Simulation summary

Q: What does HISS give for V_O in a-In-Sb-O (In:Sb = 5:1) (remark: a learned potential made the glass; not checked against measurements; some of its traps are shallow in r2SCAN, and may ionise in a larger cell; leaves out sites that trap nothing; at some sites another trap is over 1 eV lower)?
A: The site-to-site standard deviation of the +2/0 thermodynamic transition level is 0.41 eV, the σ of ε(+2/0) over sites, after any downhill hop at each charge is 0.41 eV and the σ of ε(+2/0) over sites, both charges on the same site is 0.28 eV.

Task: estimate the HSE06 (relaxed in HSE06) result for interstitial H in amorphous In-Nb oxide (In:Nb = 5:1) (remark: a learned potential made the glass; not checked against measurements; the RPA puts such levels lower in energy; single trapped electrons weren't searched, and may be lower in hybrids; some of its traps are shallow in r2SCAN, and may ionise in a larger cell).
Answer: site-to-site standard deviation of the +1/-1 thermodynamic transition level 0.25 eV and σ of ε(+1/-1) over sites, after any downhill hop at each charge 0.23 eV

Q: What does HISS give for H interstitial in amorphous In-La-O (In:La = 5:1) (remark: a learned potential made the glass; not checked against measurements)?
A: The standard deviation across defect sites of the +1/-1 thermodynamic transition level (non-hydride configurations excluded at charge -1) is 0.31 eV.

Q: What does DD-PBE0 give for interstitial H in amorphous Ga-Sn oxide (Ga:Sn = 1:1) (remark: a learned potential made the glass; not checked against measurements)?
A: The standard deviation across defect sites of the +1/-1 thermodynamic transition level (non-hydride configurations excluded at charge -1) is 0.23 eV.